HSE06 predicts that the (11-20) surface plane of In3PAs2 (P3m1) (8.5 Å thick) has an ionization potential of 5.41 eV. HSE06@PBE predicts that a two-dimensional crystal of calcium chloride (CaCl2) (R-3m) (layer count 1) has an ionization potential of 9.22 eV. LDA predicts that the (010) surface of monoclinic ZrO2 (P21/c) (7.8 Å film) has an ionization potential of 3.98 eV. LDA gives the (100) surface plane of GeSiO4 (P-421m) (8.6 Å thick) an ionization potential of 8.76 eV. LDA gives neutral Te on the As site in a sheet of arsenic telluride (As2Te3) (supercell of 30 atoms) (remark: doubtful) an ionization potential of 4.56 eV. r2SCAN+D3(BJ)-ATM gives the (010) surface plane of InScN2 (Cm) (7.1 Å thick) an ionization potential of 4.62 eV. PBE+D3 gives the (110) surface plane of chalcopyrite zinc germanium phosphide (I-42d) (5.8 Å thick) an ionization potential of 5.37 eV. PBE predicts that the (11-20) surface of Ga2AlN3 (P3m1) (6.4 Å film) has an ionization potential of 5.75 eV.